HSE06 hybrid DFT predicts that AlInSb2 (R3m, no. 160) (uniaxially strained by +1.6% along [11-20], zero transverse strain) has a computed energy band gap of 0.92 eV.
SCAN+rVV10 predicts that As4In2MgSn (I-42m, no. 121) has a volume of 27.7 Å3/atom.
PBEsol+DMFT predicts that Co3Cr2MoPt3Ta3 (P-1, no. 2) has a maximum PM-phase persistent d-shell moment of 1.181 Bohr magnetons, a largest instantaneous d-shell magnetic moment of 2.318 Bohr magnetons and a quasiparticle mass renormalization of 1.819.
mBEEF predicts that AlF6KRb2 (P-3m1, no. 164) has a ΔHf of -3.36 eV atom⁻¹.